DFT results

r²SCAN run on ScCuF5 (C2/c, no. 15), at 300 K finished: κ_L,a = 5.0 W/(m·K), lattice thermal conductivity along the b axis = 2.2 W/(m·K), lattice thermal conductivity along [001] = 4.1 W/(m·K)
r²SCAN run on MAB phase AlMn2B2, at 300 K (remark: metallic, and in good metals electrons carry most of the heat; the lattice part leaves out scattering by electrons, so may be too high) finished: κ_ph = 35 W/(m·K), isotopically pure lattice thermal conductivity = 35 W/(m·K), κ_ph with boundary scattering for 100 nm grains = 21 W/(m·K), lattice component of thermal diffusivity = 11 mm²/s, constant-volume heat capacity = 3.19 MJ/(m³ K), heat-capacity-weighted mean anharmonic linewidth relative to frequency (%) = 0.56
r²SCAN run on GaAl3As4 (P-43m), at 300 K finished: κ_ph = 48 W/(m·K), isotopically pure lattice thermal conductivity = 49 W/(m·K), κ_ph with boundary scattering for 100 nm grains = 16 W/(m·K), lattice component of thermal diffusivity = 30 mm²/s, constant-volume heat capacity = 1.62 MJ/(m³ K), heat-capacity-weighted mean anharmonic linewidth relative to frequency (%) = 0.31
r2SCAN+rVV10 run on MgSr2SbAs (Cmc21, no. 36), at 600 K finished: κ_L,a = 1.8 W/(m·K), lattice thermal conductivity along the b axis = 1.0 W/(m·K), lattice thermal conductivity along [001] = 1.3 W/(m·K)